Computed values

compound, case, theory, remark, result
"Cl-covered GaN(10-10) at a coverage of 8.1 Cl atoms/nm², starting from the clean surface", A = 0.99 nm² per surface cell, r2SCAN+rVV10, "a rebuilt layer, which a real surface needn't reach", highest occupied level of the slab's upper half (relative to vacuum) -7.21 eV; lowest unoccupied level of the slab's upper half (relative to vacuum) -4.56 eV
"anatase TiO2(001) with 7.0 O nm⁻² substituted by S, starting from the clean surface", A = 1.28 nm² per surface cell, r2SCAN+rVV10, the starting surface has a lower form, highest occupied level of the slab's upper half (relative to vacuum) -7.16 eV; lowest unoccupied level of the slab's upper half (relative to vacuum) -5.89 eV
pristine p(2×2)-reconstructed Si0.5Ge0.5(100) slab with tilted dimers after O adsorption at 13.1 per nm², A = 1.23 nm² per surface cell, HSE06//r2SCAN+rVV10, "a rebuilt layer, which a real surface needn't reach; one random arrangement of the alloy; r2SCAN+rVV10 missed its lab check on level shifts", highest occupied level of the slab's upper half (relative to vacuum) -4.90 eV; lowest unoccupied level of the slab's upper half (relative to vacuum) -3.21 eV
"Si(110):H, one H on each top Si atom, after substituting I for 9.6 H per nm²", A = 1.25 nm² per surface cell, HSE06//r2SCAN+rVV10, "a rebuilt layer, which a real surface needn't reach; r2SCAN+rVV10 missed its lab check on level shifts", highest occupied level of the slab's upper half (relative to vacuum) -5.41 eV; lowest unoccupied level of the slab's upper half (relative to vacuum) -4.19 eV
"AlN(0001), with OH on three in four of the top Al atoms and H2O on the rest, after adsorbing 8.0 HF per nm²", 1.00 nm² cell, HSE06//r2SCAN+rVV10, "a rebuilt layer, which a real surface needn't reach; the polar slab has an unscreened field; the starting surface has a lower form", highest occupied level of the slab's upper half (relative to vacuum) -7.91 eV
"initially bare MgO(100), after replacing 8.5 O per nm² by S", 1.41 nm² cell, r2SCAN+rVV10, "a rebuilt layer, which a real surface needn't reach", highest occupied level of the slab's upper half (relative to vacuum) -6.31 eV; lowest unoccupied level of the slab's upper half (relative to vacuum) -2.92 eV
pristine GaAs(110) after adsorption of 0.7 HCl/nm², A = 1.35 nm² per surface cell, r2SCAN+rVV10, this method missed its lab check on level shifts, highest occupied level of the slab's upper half (relative to vacuum) -5.41 eV; lowest unoccupied level of the slab's upper half (relative to vacuum) -4.26 eV
"β-Si3N4(0001) with 6.0 OH and 6.0 NH per nm², after adsorbing 0.7 HCl per nm²", A = 1.50 nm² per surface cell, r2SCAN+rVV10, the starting surface has a lower form, highest occupied level of the slab's upper half (relative to vacuum) -7.14 eV; lowest unoccupied level of the slab's upper half (relative to vacuum) -1.75 eV